* HfZrTi2O8 [P2]: GGA-PBE formation energy per atom -3.3 eV atom⁻¹
* Ba4 N3 P1 Pd8 Sb4 [I4mm]: GGA-PBEsol formation energy per atom -0.3 eV atom⁻¹
* Cd1 Pb1 Te2 [R-3m]: r²SCAN (remark: doubtful: it includes the strain energy of another functional's geometry) formation energy per atom -0.4 eV atom⁻¹
* Al9 Nb2 Ta1 [Immm]: WC (remark: doubtful: it includes the strain energy of another functional's geometry) formation energy per atom -0.4 eV atom⁻¹
* Fe1 Ni3 Pt2 [P4/mmm]: PET-OMat-S (machine-learned potential) formation energy per atom -0.1 eV atom⁻¹
* Ge2 Pd6 Si1 [P-6]: GGA-PBE (remark: doubtful: it includes the strain energy of another functional's geometry) formation energy per atom -0.6 eV atom⁻¹
* HfTi5Cr2N8 [I4/mmm]: PET-OMat-S (machine-learned potential) (remark: not the ground state) formation energy per atom -1.4 eV atom⁻¹
* Hf5GeN8 [R-3m]: PET-OMat-S+D3(BJ) (machine-learned potential) formation energy per atom -1.4 eV atom⁻¹
* As4 Ga1 In5 P1 Sb1 [Pm]: PBE+D3 (remark: doubtful: it includes the strain energy of another functional's geometry) formation energy per atom -0.2 eV atom⁻¹
* Hf2 Si8 Ti3 W3 [Pmm2]: GGA-PBE formation energy per atom -0.3 eV atom⁻¹
* Al2 Ba3 Nb2 O12 Sr1 [I4mm]: SevenNet-l3i5 (machine-learned potential) formation energy per atom -2.8 eV atom⁻¹
* Al1 Cd1 In3 Mg1 S8 [R3m]: PET-OMAD-S (machine-learned potential) formation energy per atom -0.8 eV atom⁻¹
* Cd1 Mg2 O1 S3 Zn1 [Pm]: r²SCAN (remark: doubtful: it includes the strain energy of another functional's geometry) formation energy per atom -1.5 eV atom⁻¹
* MnVCS [P3m1]: GGA-PBE (remark: doubtful: it includes the strain energy of another functional's geometry) formation energy per atom -0.3 eV atom⁻¹
* TiTaC2 [R-3m]: PET-OMat-S (machine-learned potential) formation energy per atom -0.8 eV atom⁻¹
* Ge8 S2 Se5 Te1 [Pm]: GGA-PBE (remark: doubtful: it includes the strain energy of another functional's geometry) formation energy per atom -0.2 eV atom⁻¹
* Al1 N4 Sc2 Y1 [I-4m2]: revPBE (remark: doubtful: it includes the strain energy of another functional's geometry) formation energy per atom -1.3 eV atom⁻¹
* TaRuCoAl [P4mm]: MACE-MPA-0 (machine-learned potential) formation energy per atom -0.5 eV atom⁻¹
* Pb3 Sn1 Te4 [Pm-3m]: GGA-PBE formation energy per atom -0.4 eV atom⁻¹
* B4 Fe1 Ni3 [Pm]: GGA-PBE (remark: doubtful: it includes the strain energy of another functional's geometry) formation energy per atom -0.3 eV atom⁻¹
* Cd1 Cs1 Se3 Y1 [Cmcm]: GGA-PBE formation energy per atom -1.4 eV atom⁻¹
* OsRuFe6C8 [R3]: LDA formation energy per atom 0.5 eV atom⁻¹
* Al1 Ga1 O3 [R32]: PBE+D3(BJ) formation energy per atom -2.5 eV atom⁻¹
* Ni3 Sb2 Sn2 [C2/m]: PET-OMat-S (machine-learned potential) formation energy per atom -0.2 eV atom⁻¹